Calculated properties

Task: estimate the harmonic transition-state theory on optB88-vdW//rev-vdW-DF2 result for CH3CH(CH3)OH* dissociation to CH3C(CH3)OH* + H* on CO/Rh(111) with 9.9 CO species/nm² (cell cross-section 1.01 nm^2) (remark: the same calculation in rev-vdW-DF2 missed its lab check on clean surfaces' barriers; the barrier may be too low, as DFT didn't follow the whole path; may be too fast, as any rise to the separated fragments isn't counted).
Answer: 200 °C forward rate constant, log10(k/s⁻¹) 5.4, 300 °C forward rate constant, log10(k/s⁻¹) 6.7 and 400 °C forward rate constant, log10(k/s⁻¹) 7.7

Task: estimate the harmonic transition-state theory on RPBE//rev-vdW-DF2 result for the elementary step CH3NCCH* + * → CH2NCCH* + H* on Ru(10-11).
Answer: 200 °C forward rate constant, log10(k/s⁻¹) 4.6, 300 °C forward rate constant, log10(k/s⁻¹) 6.0, 400 °C forward rate constant, log10(k/s⁻¹) 7.0 and log10 k_b (s⁻¹ per site, unit coverages) at 300 °C 6.9

Q: What does harmonic transition-state theory on rev-vdW-DF2 give for the elementary step SiH2Br* + * → SiH2* + Br* on Mo(321) (remark: this method missed its lab check on barriers)?
A: The 200 °C forward rate constant, log10(k/s⁻¹) is 11.1, the 300 °C forward rate constant, log10(k/s⁻¹) is 11.3, the 400 °C forward rate constant, log10(k/s⁻¹) is 11.5 and the log10 k_b (s⁻¹ per site, unit coverages) at 300 °C is -0.7.

Q: What does harmonic transition-state theory on r2SCAN+rVV10//rev-vdW-DF2 give for the reaction CH2CH* → CH2C* + H* on Al-terminated Al3Ti(110) (remark: the same calculation in rev-vdW-DF2 missed its lab check on barriers)?
A: The 200 °C forward rate constant, log10(k/s⁻¹) is 9.3, the 300 °C forward rate constant, log10(k/s⁻¹) is 10.0, the 400 °C forward rate constant, log10(k/s⁻¹) is 10.5 and the log10 k_b (s⁻¹ per site, unit coverages) at 300 °C is 9.8.

Q: What does harmonic transition-state theory on RPBE//rev-vdW-DF2 give for the reaction Ir(MeCp)(cod)* + O* → Ir(cyclo[C(CH2)CHCHCHCH])(cod)* + OH* on Ir(211) (cod: 1,5-cyclooctadiene)?
A: The log10 k_fwd (s⁻¹ per site, unit coverages) at 200 °C is -6.6, the log10 k_fwd (s⁻¹ per site, unit coverages) at 300 °C is -3.3, the log10 k_fwd (s⁻¹ per site, unit coverages) at 400 °C is -0.9 and the log10 k_b (s⁻¹ per site, unit coverages) at 300 °C is -7.4.

Task: estimate the harmonic transition-state theory on r2SCAN+rVV10//rev-vdW-DF2 result for the surface reaction CH3C(CH3)NC_ads → CH3C(CH2)NC_ads + H_ads on NiSi(111), Ni/Si termination (remark: the same calculation in rev-vdW-DF2 missed its lab check on barriers).
Answer: 200 °C forward rate constant, log10(k/s⁻¹) -2.6, 300 °C forward rate constant, log10(k/s⁻¹) 0.0 and 400 °C forward rate constant, log10(k/s⁻¹) 1.9

Task: estimate the harmonic transition-state theory on r2SCAN+rVV10//rev-vdW-DF2 result for the dissociation of adsorbed SiClN(CH3)2 into adsorbed N(CH3)2 and SiCl on Si-terminated hexagonal MoSi2(10-11) (remark: the same calculation in rev-vdW-DF2 missed its lab check on barriers; the surface itself rearranges).
Answer: 200 °C forward rate constant, log10(k/s⁻¹) 8.4, 300 °C forward rate constant, log10(k/s⁻¹) 9.3, 400 °C forward rate constant, log10(k/s⁻¹) 9.9 and log10 k_b (s⁻¹ per site, unit coverages) at 300 °C 7.7

Task: estimate the harmonic transition-state theory on RPBE//rev-vdW-DF2 result for CH2NH* → CH2* + NH* on Ru/Si-terminated RuSi(110) with the CsCl structure.
Answer: 200 °C forward rate constant, log10(k/s⁻¹) -1.4, 300 °C forward rate constant, log10(k/s⁻¹) 1.3, 400 °C forward rate constant, log10(k/s⁻¹) 3.1, log10 k_b (s⁻¹ per site, unit coverages) at 300 °C 2.5 and log₁₀ of the surface reaction probability per collision from the gas phase at 300 °C -14.0

Task: estimate the harmonic transition-state theory on optB88-vdW//rev-vdW-DF2 result for the elementary step Al(CH3)2Cl* + TiF4* → Al(CH3)2ClF* + TiF3* on the Al-terminated (110) surface of γ-TiAl (remark: the same calculation in rev-vdW-DF2 missed its lab check on barriers; a much lower path may exist).
Answer: log10 k_fwd (s⁻¹ per site, unit coverages) at 200 °C -2.4, log10 k_fwd (s⁻¹ per site, unit coverages) at 300 °C 0.6, log10 k_fwd (s⁻¹ per site, unit coverages) at 400 °C 2.6 and log10 k_b (s⁻¹ per site, unit coverages) at 300 °C 2.2

Q: What does harmonic transition-state theory on r2SCAN+rVV10//rev-vdW-DF2 give for HI_ads → H_ads + I_ads on NiAl(110), Al/Ni-terminated (remark: the same calculation in rev-vdW-DF2 missed its lab check on barriers; no saddle, as the path falls straight to the products)?
A: The 200 °C forward rate constant, log10(k/s⁻¹) is 12.3, the 300 °C forward rate constant, log10(k/s⁻¹) is 12.3, the 400 °C forward rate constant, log10(k/s⁻¹) is 12.3, the log10 k_b (s⁻¹ per site, unit coverages) at 300 °C is -2.6 and the log₁₀ of the surface reaction probability per collision from the gas phase at 300 °C is 0.0.

Task: estimate the harmonic transition-state theory on RPBE//rev-vdW-DF2 result for the elementary step AlH3Cl* + * → AlH2Cl* + H* on Cu(111).
Answer: 200 °C forward rate constant, log10(k/s⁻¹) 12.1, 300 °C forward rate constant, log10(k/s⁻¹) 12.2, 400 °C forward rate constant, log10(k/s⁻¹) 12.3 and log10 k_b (s⁻¹ per site, unit coverages) at 300 °C 11.6

Q: What does harmonic transition-state theory on r2SCAN+rVV10//rev-vdW-DF2 give for the reaction acac* → CH3C(O)CHC(CH2)O* + H* on Al-terminated θ-CuAl2(001) (acac: acetylacetonate) (remark: the same calculation in rev-vdW-DF2 missed its lab check on barriers; the surface itself rearranges)?
A: The 200 °C forward rate constant, log10(k/s⁻¹) is 0.5, the 300 °C forward rate constant, log10(k/s⁻¹) is 2.5, the 400 °C forward rate constant, log10(k/s⁻¹) is 4.0 and the log10 k_b (s⁻¹ per site, unit coverages) at 300 °C is 2.3.

Q: What does harmonic transition-state theory on r2SCAN+rVV10//rev-vdW-DF2 give for the reaction SiFI* → SiI* + F* on Si-terminated MnP-type RhSi(011) (axes b < a < c) (remark: the same calculation in rev-vdW-DF2 missed its lab check on barriers)?
A: The 200 °C forward rate constant, log10(k/s⁻¹) is 6.2, the 300 °C forward rate constant, log10(k/s⁻¹) is 7.3, the 400 °C forward rate constant, log10(k/s⁻¹) is 8.1 and the log10 k_b (s⁻¹ per site, unit coverages) at 300 °C is 8.1.

Task: estimate the harmonic transition-state theory on rev-vdW-DF2 result for COOH* → CO* + OH* on Al/Co-terminated CoAl(110) (remark: this method missed its lab check on barriers).
Answer: 200 °C forward rate constant, log10(k/s⁻¹) 8.6, 300 °C forward rate constant, log10(k/s⁻¹) 9.4, 400 °C forward rate constant, log10(k/s⁻¹) 10.0 and log10 k_b (s⁻¹ per site, unit coverages) at 300 °C -2.8

Task: estimate the harmonic transition-state theory on RPBE//rev-vdW-DF2 result for Ti(NH2)(a) → Ti(a) + NH2(a) on the TiN(100) surface terminated by both N and Ti.
Answer: 200 °C forward rate constant, log10(k/s⁻¹) -4.9, 300 °C forward rate constant, log10(k/s⁻¹) -1.8, 400 °C forward rate constant, log10(k/s⁻¹) 0.3 and log10 k_b (s⁻¹ per site, unit coverages) at 300 °C 9.8

Task: estimate the harmonic transition-state theory on RPBE//rev-vdW-DF2 result for the surface reaction CH3NH_ads → CH2NH_ads + H_ads on IrAl(110), Al/Ir termination.
Answer: 200 °C forward rate constant, log10(k/s⁻¹) 5.4, 300 °C forward rate constant, log10(k/s⁻¹) 6.6, 400 °C forward rate constant, log10(k/s⁻¹) 7.5 and log10 k_b (s⁻¹ per site, unit coverages) at 300 °C 4.9

Q: What does harmonic transition-state theory on rev-vdW-DF2 give for the reaction of adsorbed Ta(NH)F5 with adsorbed H to form adsorbed Ta(NH)F4 and HF on the N-terminated (10-11) surface of ε-TaN (remark: this method missed its lab check on barriers; freeing the products takes more than this barrier; the barrier may be far too high, as the path may not begin at the reactant's lowest pose; only an estimate, as no saddle converged; a reactant or product has no intact minimum)?
A: The log10 k_fwd (s⁻¹ per site, unit coverages) at 200 °C is -2.5, the log10 k_fwd (s⁻¹ per site, unit coverages) at 300 °C is 0.1 and the log10 k_fwd (s⁻¹ per site, unit coverages) at 400 °C is 2.0.

Q: What does harmonic transition-state theory on optB88-vdW//rev-vdW-DF2 give for *CH3OH → *CH3O + *H on Mo3Si(110) (Si-terminated) (remark: the same calculation in rev-vdW-DF2 missed its lab check on barriers)?
A: The 200 °C forward rate constant, log10(k/s⁻¹) is 6.1, the 300 °C forward rate constant, log10(k/s⁻¹) is 7.3, the 400 °C forward rate constant, log10(k/s⁻¹) is 8.2, the log10 k_b (s⁻¹ per site, unit coverages) at 300 °C is 3.5 and the log₁₀ of the surface reaction probability per collision from the gas phase at 300 °C is -2.9.

Q: What does harmonic transition-state theory on RPBE//rev-vdW-DF2 give for the surface step WOF4* + SiI3* → WOF3* + SiFI3* on the silicon-terminated (112) face of tetragonal WSi2 (remark: further bonds break past the saddle)?
A: The log10 k_fwd (s⁻¹ per site, unit coverages) at 200 °C is 5.6, the log10 k_fwd (s⁻¹ per site, unit coverages) at 300 °C is 6.8, the log10 k_fwd (s⁻¹ per site, unit coverages) at 400 °C is 7.7 and the log10 k_b (s⁻¹ per site, unit coverages) at 300 °C is 4.9.

Q: What does harmonic transition-state theory on RPBE//rev-vdW-DF2 give for the surface reaction MoO(NH3)Cl2(ads) → MoO(HCl)(NH2)Cl(ads) on Mo/N-terminated β-Mo2N(001) (remark: only an estimate, as no saddle converged)?
A: The 200 °C forward rate constant, log10(k/s⁻¹) is -6.7, the 300 °C forward rate constant, log10(k/s⁻¹) is -3.3, the 400 °C forward rate constant, log10(k/s⁻¹) is -0.9 and the log10(k_−1/s⁻¹), reverse step, T = 300 °C is 7.8.

Task: estimate the harmonic transition-state theory on optB88-vdW//rev-vdW-DF2 result for the splitting of SiBrN(CH3)2* into N(CH3)2* and SiBr* on the TaSi2(10-12) surface with silicon as the outermost layer (remark: the same calculation in rev-vdW-DF2 missed its lab check on barriers).
Answer: 200 °C forward rate constant, log10(k/s⁻¹) 8.9, 300 °C forward rate constant, log10(k/s⁻¹) 9.6, 400 °C forward rate constant, log10(k/s⁻¹) 10.2 and log10 k_b (s⁻¹ per site, unit coverages) at 300 °C 7.8

Task: estimate the harmonic transition-state theory on r2SCAN+rVV10//rev-vdW-DF2 result for the reaction TiI3* → TiI2* + I* on Si/Ti-terminated Ti5Si3(0001) (remark: the same calculation in rev-vdW-DF2 missed its lab check on barriers; run without spin, with rev-vdW-DF2's change with spin added; the saddle is mainly another motion than the bond's breaking).
Answer: 200 °C forward rate constant, log10(k/s⁻¹) 11.8, 300 °C forward rate constant, log10(k/s⁻¹) 11.9 and 400 °C forward rate constant, log10(k/s⁻¹) 11.9

Q: What does harmonic transition-state theory on rev-vdW-DF2 give for the reaction Ru(CH3C(O)CC(CH3)O)(acac)2* → Ru(acac)2* + CH3C(O)CC(CH3)O* on Al-terminated RuAl(100) (acac: acetylacetonate) (remark: this method missed its lab check on barriers; close to its periodic image, so may depend on the cell's size)?
A: The 200 °C forward rate constant, log10(k/s⁻¹) is 5.0, the 300 °C forward rate constant, log10(k/s⁻¹) is 6.8 and the 400 °C forward rate constant, log10(k/s⁻¹) is 8.0.

Task: estimate the harmonic transition-state theory on optB88-vdW//rev-vdW-DF2 result for the reaction cyclo[CH2CH2CH2CH2CH]* → cyclo[CH2CH2CH2CHCH]* + H* on Si-terminated TiSi(210) (axes b < c < a) (remark: the same calculation in rev-vdW-DF2 missed its lab check on barriers).
Answer: 200 °C forward rate constant, log10(k/s⁻¹) 8.4, 300 °C forward rate constant, log10(k/s⁻¹) 9.2, 400 °C forward rate constant, log10(k/s⁻¹) 9.8 and log10 k_b (s⁻¹ per site, unit coverages) at 300 °C 9.0

Q: What does harmonic transition-state theory on RPBE//rev-vdW-DF2 give for the surface reaction CNH2_ads → CNH_ads + H_ads on CoSi(100), Co/Si termination?
A: The 200 °C forward rate constant, log10(k/s⁻¹) is 6.0, the 300 °C forward rate constant, log10(k/s⁻¹) is 7.3, the 400 °C forward rate constant, log10(k/s⁻¹) is 8.2 and the log10 k_b (s⁻¹ per site, unit coverages) at 300 °C is 2.4.